When H_i in O3PdSe (P2_1/m) is calculated with r2SCAN+rVV10 with HSE06 band edges, the number of unpaired electrons per defect of charge +1 is 0.00, the number of unpaired electrons per defect of charge 0 is 1 and the number of unpaired electrons per defect of charge -1 is 0.00.
When Cr_In in AlAs3In2 (I-4m2) (in the growth that favours it most) is calculated with r2SCAN+rVV10 with HSE06 band edges, the defect formation energy ΔH_D,q (q = +1, E_F = E_V) is 1.26 eV, the defect formation energy ΔH_D,q (q = 0, E_F = E_V) is 1.31 eV, the defect formation energy ΔH_D,q (q = -1, E_F = E_V) is 2.18 eV and the defect formation energy ΔH_D,q (q = -2, E_F = E_V) is 3.81 eV.
We ran r2SCAN meta-GGA on the (01-12) surface of Ba4HfO6 (R-3c) (top layer O, then Ba and HfO and, on the other side, top layer O, then 2 Ba, O, O, Ba and O) and found that its mean E_surf is 0.93 J/m^2, its offset of the empty surface band minimum below the bulk CBM is 1.51 eV and its tensile surface stress averaged over both faces and all in-plane directions is -0.2 N/m.
When the (101) surface of AuCa4Pt3 (P4/mmm) (top layer half a plane of PtAu, then 2 Ca) is calculated with r2SCAN meta-GGA, the surface energy is 0.88 J/m^2.
We ran r2SCAN+rVV10 on BaCaNiGa (R3m) and found that its net moment μ_net of the free-standing layer is 0.37 μB per formula unit, its vertical distance between the top and bottom atoms of a layer is 3.86 Å, its interlayer d-spacing of the bulk is 7.99 Å and its shortest interatomic distance between layers is 4.55 Å.
We ran r2SCAN meta-GGA on the (20-1) surface of Bi2O6W (C2/m) (top layer O, then O and Bi) and found that its surface energy is 0.54 J/m^2.
We ran r2SCAN meta-GGA on the (001) surface of monoclinic HO2Y (top layer O, then H) and found that its mean of the two principal surface stresses (tension positive) is 1.0 N/m.
When Fe_Zn in 6H-SZn (site 2b at 1/3 2/3 0.83) is calculated with r2SCAN with HSE06 band edges (remark: further charges may be stable), the (+/0) level relative to the valence band maximum is 1.10 eV, the donor ionization energy (+/0) is 2.29 eV, the acceptor ionization energy (0/-) is 2.85 eV and the (0/-) level's depth below the conduction band minimum is 0.54 eV. As measured, SZn (phase not stated) has a defect level above the valence band of 1.75 eV (for Fe, single donor (0/+)).
We ran r2SCAN with HSE06 band edges on Si vacancy in Al2Si2O7 (C2/c) (remark: further charges may be stable) and found that its (2+/+) level relative to the valence band maximum is 1.35 eV, its (2+/+) level's depth below the conduction band minimum is 5.83 eV, its (+/0) level relative to the valence band maximum is 1.91 eV, its donor ionization energy (+/0) is 5.28 eV, its (0/2-) level relative to the valence band maximum is 3.12 eV and its (0/2-) level's depth below the conduction band minimum is 4.06 eV.
We ran r2SCAN with HSE06 band edges on B_Si in Al4O8Si (C2/m) and found that its number of unpaired electrons per defect of charge +1 is 0.00, its number of unpaired electrons per defect of charge 0 is 1 and its number of unpaired electrons per defect of charge -1 is 0.00.
When I_N in B5IMg8N10 (Imma) (site 16j at 0.14 0.12 0.1) is calculated with DD-RSH-CAM (remark: further charges may be stable), the (2+/0) level relative to the valence band maximum is 2.15 eV and the (2+/0) level's depth below the conduction band minimum is 3.22 eV.
When the (0001) surface of hcp Co (P6_3/mmc) (top layer Co, then Co) is calculated with r2SCAN meta-GGA, the perpendicular relaxation of the outermost cobalt atoms away from the slab's central plane is -0.02 Å.